DFT results

HSE06 on r2SCAN geometries predicts that an In atom (bonded to 6 O; 2.21 Å from the defect) at an O vacancy (charge +2; the missing O was bonded to 4 In; nearest metals In at 2.1 Å, In at 2.2 Å, In at 2.3 Å, In at 2.3 Å and In at 3.4 Å) in amorphous oxide of In and Zn in the atomic ratio 5:1 (remark: such values missed their lab check, which had only other elements; a learned potential made the glass; includes a lasting rearrangement of the glass) has a ¹¹⁵In nuclear quadrupole coupling constant (C_Q) of 181 MHz.